| crystal | space group | system | method | remark | indium-115 isotropic HFC constant [MHz] | ¹¹⁵In dipolar hyperfine coupling T (A∥ = A<sub>iso</sub> + 2T) [MHz] |
|---|---|---|---|---|---|---|
| c-In<sub>2</sub>O<sub>3</sub> | - | Sc<sub>In</sub>, charge +1, spin 1/2, on the In site with 6 O at a mean 2.19 Å, about C1 symmetry, nucleus: In with 6 O at 2.14 to 2.35 Å, 2.35 Å from the atom with the most spin, mean of 2 alike | r²SCAN on HSE06 geometries | the isotropic part lacks core polarization | -55.1 | 1.25 |
| monoclinic InGaZnO<sub>4</sub> | P2/m | Zn<sub>Ga</sub>–Zn<sub>Ga</sub> center, Ga and Zn ordered in rows, charge 0, spin 1, about C2h symmetry, nucleus: In with 6 O at 2.16 to 2.21 Å, 3.27 Å from the atom with the most spin, mean of 2 alike | DD-PBE0 on HSE06 geometries | the isotropic part lacks core polarization | -7.88 | -0.05 |